First-principles data

| Crystal | Symmetry | System | Functional | Computed energy band gap [eV] |
|---|---|---|---|---|
| orthorhombic LaNi$_2$Zn$_5$ | Immm | (010) surface, 3.6 Å thick film | hybrid DFT (HSE06) | 0.00 |
| monoclinic FrCuAs | C2/m | - | DFT (r2SCAN) | 0.00 |